Crystal; Space group; Case; Functional; Remark; Result
baddeleyite-type HfO2; -; complex of Li at an interstitial site and In substituting for Hf, charge 0, atom: O with 2 Hf at 2.04 to 2.12 Å, 1 Li at 2.09 Å and 1 In at 2.17 Å, 2.1 Å from the defect; r2SCAN ΔSCF; such values missed their lab check; "O 1s binding energy shift with respect to the corresponding site in the pristine bulk -0.18 eV; O 1s core-level shift with respect to the site-averaged pristine bulk value -0.42 eV; initial-state O 1s binding-energy shift with respect to the corresponding site in the pristine crystal -0.12 eV; final-state contribution to the O 1s core-level shift relative to the same site in the perfect crystal -0.06 eV"
a-InZnO (In:Zn = 2:1); -; "Zn atom (neighbours O at 2.11, 2.12, 2.15 and 2.25 Å; H at 1.64 Å; nearest metal Zn at 3.14 Å; 1.64 Å from the defect) at interstitial H (charge -1; as H on metal; nearest metals Zn at 1.6 Å, Zn at 2.4 Å, In at 2.7 Å, In at 3.3 Å and In at 3.4 Å)"; r2SCAN ΔSCF; "not checked against measurements; a learned potential made the glass; usually not the lowest form at this charge; without the cell's charged background, about 0.2 eV higher per unit of positive charge"; zinc 2p core-level binding energy minus its mean value in the film without defects 0.00 eV
N2H4* → 2 NH2* on Rh(100); -; -; harmonic transition-state theory on optB88-vdW//rev-vdW-DF2; the same calculation in rev-vdW-DF2 missed its lab check on barriers; "log10(kf/s⁻¹) at 200 °C 10.5; log10(kf/s⁻¹) at 300 °C 11.0; log10(kf/s⁻¹) at 400 °C 11.4; log10 kb (s⁻¹ per site, unit coverages) at 300 °C -6.0; log10 of the reactive uptake coefficient per gas-surface collision at T = 300 °C 0.0"
a-InGaO (In:Ga = 1:5); -; "O atom (bonded to 1 In and 2 Ga; to 1 In and 3 Ga without the defect; 3.62 Å from the defect) at interstitial H (charge -1; as a hydroxyl; nearest metals Ga at 2.2 Å, In at 2.6 Å, Ga at 2.8 Å, Ga at 2.8 Å and Ga at 3.1 Å)"; HSE06 on r2SCAN geometries; "such values missed their lab check; a learned potential made the glass; metals trap two of the electrons, and in HSE06 such forms are almost never as stable as charge +1; includes a lasting rearrangement of the glass"; oxygen-17 quadrupolar coupling C_Q 5.82 MHz
amorphous 5:1:6 indium-gallium-zinc oxide; -; "O atom (bonded to 1 In and 3 Zn; 3.55 Å from the defect) at an O vacancy (charge 0; the missing O was bonded to 3 In and 1 Zn; nearest metals Zn at 1.6 Å, In at 2.1 Å, In at 2.3 Å, In at 2.8 Å and In at 2.9 Å)"; LAK on r2SCAN geometries; "such values missed their lab check; a learned potential made the glass"; oxygen-17 quadrupolar coupling C_Q -1.59 MHz
H2 adsorbed on Si-terminated PtSi(011) (axes b < a < c) precovered with 11.4 F per nm²; -; surface cell area 1.58 nm²; rev-vdW-DF2; "this method missed its lab check on clean surfaces; the surface itself rearranges; the layer rearranges into a lower form than its reference; an adsorbed state may be short-lived; the search may have missed a lower arrangement of the layer; may include a further rebuilding of the surface; the layer is metastable"; "binding energy to the surface (negative if bound) -0.06 eV; ΔΔE_ads vs. clean surface (positive = weaker binding) -0.01 eV"
the reaction Ru(CH2CHCHCH2)(CO)3* → Ru(CH2CHCHCH)(CO)3* + H* on Ru(0001) precovered with 7.5 CO per nm²; -; 1.59 nm² cell; harmonic transition-state theory on RPBE//rev-vdW-DF2; may be too fast, as any rise to the separated fragments isn't counted; log10 of the reactive sticking probability at 300 °C, assuming no blocking by the layer -25.1
SiO2 (amorphous, 4.1 surface F per nm²); -; "surface Si atom (bonded to 4 O, and to N of the adsorbate; 3.0 Å below the adsorbate-free surface's top heavy atom) beside intact adsorbed (3-aminopropyl)triethoxysilane, surface coverage 0.69 nm⁻²"; r2SCAN on r2SCAN+rVV10 geometries; "one small patch, and a learned potential made the glass; the surface is metastable, as it has a lower form"; "Bader charge on Si in the ground state 3.22 e; Bader atomic charge q(Si) in the core-hole final state, hole charge counted 3.34 e"
ScF3 bulk; Pm-3m; etch reaction ScF3(s) + CH3CN(g) → ScF3(CH3CN)(g); HSE06-D3(BJ)//r2SCAN+rVV10; only r2SCAN+rVV10 has a lab check's verdict; net reaction energy per atom removed 2.43 eV
rutile GeO2; P4_2/mnm; Y substituting for Ge, charge +1, spin 1, about C2v symmetry, nucleus: Ge with 6 O at 1.83 to 1.98 Å, 1.98 Å from the atom with the most spin, mean of 2 alike; PBEsol on HSE06 geometries; "not a gapped ground state in this method; the isotropic part lacks core polarization"; "isotropic ⁷³Ge hyperfine constant 3.49 MHz; ⁷³Ge anisotropic hf coupling A_aniso (A∥ = A_iso + 2A_aniso) 0.06 MHz"
clean (110) face of TiO2 in the rutile structure; -; "surface Ti atom (bonded to 5 O, and to C of the adsorbate; 0.9 Å below the adsorbate-free surface's top heavy atom) beside the adsorbed product of the step ZnEt2 → ZnEt* + Et*, surface coverage 0.87 nm⁻²"; HSE06 ΔSCF on r2SCAN+rVV10 geometries; "its lab check passed, but had no case like this; the product may have lower forms; less sure, as electrons probably drifted into a level that the hole pulls down; less sure for a transition metal in a compound"; EB(Ti 2p3/2) − EB(substrate Ti 2p3/2) -0.78 eV
gaseous ZnHMe; -; name: hydrido(methyl)zinc; G0W0@ωB97X-D3(BJ)//ωB97X-D3(BJ); not checked against measurements; "binding energy of occupied level 2, counted from the highest, with levels of like energy grouped 12.1 eV; binding energy of occupied level 3, counted from the highest, with levels of like energy grouped 13.7 eV; binding energy of occupied level 4, counted from the highest, with levels of like energy grouped 17.0 eV; binding energy of occupied level 5, counted from the highest, with levels of like energy grouped 17.1 eV; binding energy of occupied level 6, counted from the highest, with levels of like energy grouped 21.9 eV"
gaseous WClBr; -; name: bromochlorotungsten; binary-encounter-Bethe (BEB) theory on G0W0 levels//ωB97X-D3(BJ); "not checked against measurements; a ground state's spin is unsure"; "electron-impact TICS at 10 eV 0.335 Å²; electron-impact TICS at 12 eV 1.14 Å²; electron-impact TICS at 15 eV 3.58 Å²; electron-impact TICS at 20 eV 7.08 Å²; electron-impact TICS at 30 eV 11.1 Å²; electron-impact TICS at 50 eV 13.6 Å²"
gaseous Co(iPr-amd)2; -; name: bis(N,N'-diisopropylacetamidinato)cobalt; r2SCAN-D4//ωB97X-D3(BJ); not checked against measurements; adiabatic IP 5.90 eV
cubic Y2O3; Ia-3; Ti on Y's site, in its lowest form at each charge; DD-r2SCAN; "the supercell may bias an open shell's anisotropy; not checked against measurements"; "dΔE_f/dε for (001) in-plane biaxial strain (positive in tension), q = -1, εF = 0 at the VBM 30 meV/%; strain derivative of the defect formation energy for uniaxial stress along [110] (tensile strain positive), charge state -1, EF at the VBM, minimum over defect orientations 5 meV/%; formation energy change per unit tensile strain under [110] uniaxial stress, highest value over orientations, q = -1, EF at the valence band maximum 20 meV/%"
the reaction CHCHCHC* → CCHCHC* + H* on Pt(111); -; -; r2SCAN+rVV10//rev-vdW-DF2; the same calculation in rev-vdW-DF2 missed its lab check; activation energy from the adsorbed reactant 0.29 eV